We ran r²SCAN+rVV10 with HSE06 band edges on hexagonal Ti(10-10)/orthorhombic BaPdS2(010) (remark: this method failed a lab check: a barrier's change between two metals on one substrate) and found that its n-type SBH is -0.13 eV and its p-type SBH is 1.33 eV.

We ran r²SCAN+rVV10 with HSE06 band edges on Im-3m Na(100) on Fm-3m MgO(100) (remark: this method failed a lab check: a barrier's change between two metals on one substrate) and found that its n-type SBH is 2.22 eV and its p-type SBH is 4.47 eV.

When TaSi2 on Si(001), with segregated Zn is calculated with r²SCAN with HSE06 band edges (remark: this method failed its lab check), the n-type SBH is 0.52 eV and the p-type SBH is 0.60 eV.

We ran r²SCAN+rVV10 with HSE06 band edges on Cmcm FeAl6(100) on F-43m SiC(110) (remark: this method failed a lab check: a barrier's change between two metals on one substrate) and found that its n-type SBH is 0.44 eV and its p-type SBH is 1.79 eV.